Computed values

An O atom (bonded to 2 In and 2 Zn; 3.46 Å from the defect) at interstitial H (charge +1; as a hydroxyl; nearest metals Zn at 2.4 Å, Zn at 2.4 Å, In at 2.7 Å, In at 2.8 Å and In at 2.8 Å) in amorphous mixed oxide of indium, gallium and zinc in the atomic proportions 2:1:3 was studied in LAK on r2SCAN geometries (remark: such values missed their lab check; a learned potential made the glass), where its quadrupole coupling C_Q of ¹⁷O equals -1.37 MHz. An O atom (bonded to 2 Ga and 1 Zn; 3.99 Å from the defect) at interstitial H (charge -1; as a hydroxyl; nearest metals Ga at 2.3 Å, Zn at 2.4 Å, Zn at 2.5 Å, Zn at 2.5 Å and In at 3.1 Å) in amorphous In-Ga-Zn oxide (In:Ga:Zn = 1:1:2) was studied in r2SCAN (remark: such values missed their lab check; a learned potential made the glass; it may ionize in a larger cell; metals trap two of the electrons, and in HSE06 such forms are almost never as stable as charge +1), where its quadrupole coupling C_Q of ¹⁷O equals 3.81 MHz and its field-gradient asymmetry η equals 0.84. A Zn atom (with a share of the trapped electrons; neighbours O at 2.00, 2.00 and 2.40 Å; nearest metal In at 2.61 Å; 3.88 Å from the defect) at interstitial H (charge -1; as a hydroxyl; nearest metals Zn at 2.3 Å, Ga at 2.3 Å, In at 2.6 Å, In at 2.8 Å and In at 2.8 Å) in low-density amorphous InGaZnO4 (4.75 g/cm³) was studied in HSE06 ΔSCF on r2SCAN geometries (remark: not checked against measurements; a learned potential made the glass; it may ionize in a larger cell; metals trap two of the electrons, and in HSE06 such forms are almost never as stable as charge +1; includes a lasting rearrangement of the glass; without the cell's charged background, about 0.2 eV higher per unit of positive charge), where its core-level Zn 2p binding-energy shift (relative to its element's mean in the defect-free film) equals -0.04 eV. Within optB88-vdW//rev-vdW-DF2, the reaction CH* → C* + H* on Si-terminated tetragonal MoSi2(112) (remark: the same calculation in rev-vdW-DF2 missed its lab check; the surface itself rearranges) is found to have an activation barrier from the adsorbed reactant of 1.90 eV. Within transition-state theory on HSE06-D3(BJ)//r2SCAN+rVV10, butanethiol adsorbed on a-Ta2O5 with a surface OH coverage of 4.7 per nm² (1.27 nm² cell) (remark: not checked against measurements; one patch of a glass that a learned potential made; the slab has a lower form) is found to have a Arrhenius activation energy of molecular desorption (250 °C) of 1.26 eV, a log10 of the rate constant of molecular desorption in s⁻¹ (150 °C) of 3.2, a log10 of the rate constant of molecular desorption in s⁻¹ (250 °C) of 6.1, a log10 of the rate constant of molecular desorption in s⁻¹ (350 °C) of 8.0 and a log10 of the rate constant of molecular desorption in s⁻¹ (450 °C) of 9.4. Within LAK on r2SCAN geometries, an O atom (bonded to 1 Ga and 2 Zn; to 1 Ga and 3 Zn without the defect; 3.33 Å from the defect) at an O vacancy (charge +2; the missing O was bonded to 1 Ga and 3 Zn; nearest metals Zn at 2.0 Å, Zn at 2.5 Å, Zn at 2.7 Å, Ga at 2.8 Å and Ga at 3.1 Å) in amorphous In-Ga-Zn oxide (In:Ga:Zn = 1:3:6) (remark: such values missed their lab check; a learned potential made the glass; includes a lasting rearrangement of the glass) is found to have a quadrupole coupling C_Q of ¹⁷O of 4.21 MHz. The reaction imidazole → C3H3N2* + H* (by C-H scission, with the H going to the surface's N) on bare TiN(100) surface (1.16 nm² cell) was studied in rev-vdW-DF2//r2SCAN+rVV10 (remark: not checked against measurements; its electronic state is in doubt), where its reaction energy (from the separated reactants to the adsorbed products) equals -0.23 eV. Si-terminated NbSi2(10-12) with one Nb atom 0.7 Å below the surface replaced by Sb (Sb relaxes off the site) was studied in RPBE on rescaled rev-vdW-DF2 geometries (remark: the same calculation in rev-vdW-DF2 missed its lab check on pure metals; reference state: metastable, as a structure with a displaced host atom lies lower), where its segregation energy (from the like site 4.1 Å deep, negative if this site is favored) equals -3.60 eV. F on O's site in amorphous In-Zn oxide (In:Zn = 1:3) (at an O site originally bonded to Zn at 1.97 Å, Zn at 1.99 Å, Zn at 2.06 Å, In at 2.22 Å, Fermi level at the conduction band minimum, against ½F2 and ½O2) was studied in DD-PBE0 (remark: a learned potential made the glass; not checked against measurements; one site in one model), where its formation energy (charge +1) equals -0.71 eV and its formation energy (charge -1) equals 2.33 eV. the reaction Mo(CH2CHCH2)* + O* → Mo(CH2CCH2)* + OH* on Mo(111) was studied in optB88-vdW//rev-vdW-DF2 (remark: the same calculation in rev-vdW-DF2 missed its lab check), where its activation barrier from the separately adsorbed reactants equals 1.32 eV. Within scalar-relativistic CCSD(T), an isolated pair of neutral N and Te atoms (lowest electronic state found, spin-unrestricted) (remark: unlike r2SCAN's) is found to have a net number of unpaired spins (1 Å apart) of 1. Within r2SCAN+rVV10 with PBEsol's Born charges and ε∞, (Al, F) co-doped rutile TiO2 with 1 Al replacing Ti and 1 F replacing O in 8 formula units (lowest arrangement found, (110) film clamped to the lattice of RuO2, space group Cm, the ideal rutile cell's axes a ≤ b, single domain at 0 K and fixed strain) (remark: this method missed its lab check; the cell is polar, so this may be a frozen ferroelectric's response; undoped rutile TiO2 comes out much too soft) is found to have a mean static permittivity of 117, a static permittivity normal to the film of 138, a static permittivity along a of 105, a static permittivity along b of 105 and a static permittivity along c of 141. Within RPBE on rescaled r2SCAN geometries, S bound to the Al vacancy in copper dialuminide [No. 140] (S next to 4 Al and 2 Cu, including the vacancy's formation, S taken from H2S with release of H2, removed Al referred to the pure element) (remark: not checked against measurements) is found to have a solution energy (without zero-point energy) of 0.83 eV and a solution energy (with zero-point energy from r2SCAN) of 0.74 eV. Ge-site-doped SiGe (F-43m) with 3.7×10²⁰ P atoms per cm³ (1.56% of that sublattice) (ordered alloy, periodic array of neutral dopants, at the undoped r2SCAN lattice, no spin-orbit coupling) was studied in LAK on r2SCAN geometries (remark: not checked against measurements), where its dopant scattering potential for electrons (rms matrix element times cell volume, between states 0.57 Å⁻¹ apart and 0.04 eV from the band edge) equals 9 eV Å³. Within r2SCAN-D4//ωB97X-D3(BJ), the gas-phase ion-pair formation e⁻ + MoO2Cl2(SMe2) → MoO2Cl(SMe2)⁺ + Cl⁻ + e⁻ (remark: not checked against measurements) is found to have a thermochemical threshold energy at 0 K of 7.06 eV. indium [No. 139] (body-centred tetragonal structure, in tension along [100], other stresses relaxed) was studied in r2SCAN (remark: not checked against measurements; in r2SCAN the structure is unstable, or nearly so, even before it's strained; so low a stress is rough, and there may be a later peak; the functionals may not fail in the same way; earlier instabilities weren't tested; the crystal gives way abruptly), where its engineering tensile strain at the peak stress equals 2.5 %.